DFT results

| Formula | Space group | System | Functional | Remark | Result |
|---|---|---|---|---|---|
| Ag$_4$In$_4$WO$_4$(SeO$_4$)$_7$ | Cm | - | r²SCAN | - | calculated band-gap energy (incl. SOC) 1.53 eV |
| Ag$_8$Bi$_7$OsF$_{32}$ | C2/m | - | r2SCAN0 | - | heat of formation -2.07 eV atom⁻¹ |
| AgPS | Pnma | - | r²SCAN | - | r2SCAN-calculated ε$_{inf}$ 9.09 |
| Sr$_5$Si$_2$N$_6$ | P2$_1$2$_1$2$_1$ | - | DD-r2SCANH with spin-orbit coupling | - | offset of the lowest direct gap above the band gap computed with DD-r²SCANH 0.00 eV |
| Er$_2$TeS$_2$ | Immm | - | the study of doping limits (r2SCAN+rVV10, against HSE06's band edges) | - | depth of the n-type pinning level below the bottom of the conduction band -0.28 eV; p-type Fermi-level pinning energy above the valence-band maximum 0.72 eV |
| Fe$_7$Co$_{24}$Sb | Pm$\bar{3}$m | - | r²SCAN | - | heat of formation 0.03 eV atom⁻¹ |
| BaZrN2 | P4/nmm | - | r²SCAN | - | cell volume per atom 18.3 Å^3/atom |
| La$_3$Nb$_2$N$_6$ | I4/mmm | (001) surface plane | the study of adsorption in HSE06+D4 (starting from r2SCAN's structures) | - | adsorption energy of chlorine from HSE06 with the D4 dispersion correction -2.83 eV |
| Li$_5$Ga$_4$ | P$\bar{3}$m1 | - | r2SCAN+rVV10 | - | elongation ratio of the Wulff shape 1; flatness of the equilibrium crystal shape 1.28; percentage of total facet area from the dominant form in the equilibrium morphology 23 %; ⟨γ⟩_Wulff 0.88 J m-2; formation energy at a particle size of 5 nm -0.260 eV atom⁻¹; sphericity of the Wulff shape 0.94 |
| Hg$_8$Cd$_7$PdO$_{16}$ | C2/m | - | HSE | - | ρ 8.69 g/cm³; decomposition energy (negative if stable) 34 meV atom⁻¹ |
| Zr2CBi | P63/mmc | face: (0 0 1), rich: C | r²SCAN | - | surface energy of the most stable (001) termination in the C-rich limit 0.25 J m-2; work function of the energetically preferred (001) termination in the carbon-rich limit 4.43 eV |
| V4Cr5 | I4/mmm | (001) surface | RPBE | - | DFT (RPBE) adsorption energy for C* -0.41 eV; DFT (RPBE) adsorption energy for O* -2.44 eV; RPBE adsorption energy difference E$_{ads}$(C) − E$_{ads}$(O) 2.03 eV |
| CsEuAsTe$_3$ | P2$_1$/c | - | r2SCAN+rVV10 | - | ρ 5.53 g/cm³; decomposition energy (negative if stable) 51 meV atom⁻¹; energy of cohesion 3.29 eV atom⁻¹ |
| Mn$_4$Ni$_{15}$Ga | P4/mmm | Zn$_{i}$ defect | r²SCAN | with one Ni atom pushed out of its site | insertion voltage for a single Zn atom -1.42 V; relaxation volume of one Zn interstitial 21.6 Å³ |
| NaCuZrSe$_3$ | Pnma | - | r²SCAN | - | ρ 5.11 g/cm³; decomposition energy (negative if stable) -25 meV atom⁻¹; energy of cohesion 4.30 eV atom⁻¹ |
| Ca$_5$Si$_2$N$_6$ | C2/c | - | r2SCAN+rVV10 | - | ρ 3.10 g/cm³; decomposition energy (negative if stable) -30 meV atom⁻¹; energy of cohesion 5.21 eV atom⁻¹ |